Within DFT (PBE), Ti3Nb (I4/mmm, no. 139) is found to have a formation energy from the elements of 0.08 eV per atom.